DFT results

Formula & Symmetry & Case & Method & Remark & Result \\
\hline
yttrium diboride (YB2) & - & film, in (11-20) orientation,, thickness t ≈ 12 Å & PBE+rVV10L & - & average DOS within approximately ±0.2 eV of the Fermi level 0.375 states/eV per atom \\
PdNiIn3 & P3m1 & (11-20)-oriented surface, 8.9 Å thick & DFT (PBE) & - & average DOS within approximately ±0.2 eV of the Fermi level 0.439 states/eV per atom \\
NiAs-type palladium monoantimonide & - & - & optB88-vdW & - & average DOS within approximately ±0.2 eV of the Fermi level 0.415 states/eV per atom; average vF 8.630 10⁵ m/s \\
TiTaGe2Si2 & C2 & - & DFT (PBEsol) & - & average DOS within approximately ±0.2 eV of the Fermi level 0.292 states/eV per atom \\
α-MoB2 & P6/mmm & - & DFT (PBEsol) & - & average DOS within approximately ±0.2 eV of the Fermi level 0.482 states/eV per atom; average vF 6.539 10⁵ m/s \\
Ni2InSb & Pmn21 & (010)-oriented surface, 6.1 Å thick & DFT (PBEsol) & - & average DOS within approximately ±0.2 eV of the Fermi level 0.785 states/eV per atom \\
AgAl3 & - & (100) film, about 10 Å thick ({111} on the underlying cubic axes), with Sn for the outermost Al & DFT-LDA & doubtful & average DOS within approximately ±0.2 eV of the Fermi level 0.402 states/eV per atom \\
Fe2P-type Pt2Ge & - & - & DFT (PBEsol) & - & average DOS within approximately ±0.2 eV of the Fermi level 0.223 states/eV per atom \\
TiNbGe4 & F222 & - & DFT (PBE) & - & average DOS within approximately ±0.2 eV of the Fermi level 0.356 states/eV per atom \\
ordered Hf0.5Zr0.5N & P4/mmm & (110)-oriented surface, 4.6 Å thick & DFT-LDA & - & average DOS within approximately ±0.2 eV of the Fermi level 0.477 states/eV per atom \\
Ru2CuAl & Pmn21 & - & PW91 & - & average DOS within approximately ±0.2 eV of the Fermi level 0.936 states/eV per atom \\
ordered PtGe0.5Si0.5 & Pmma & (100)-oriented surface, 9.8 Å thick & r2SCAN meta-GGA & - & average DOS within approximately ±0.2 eV of the Fermi level 0.163 states/eV per atom \\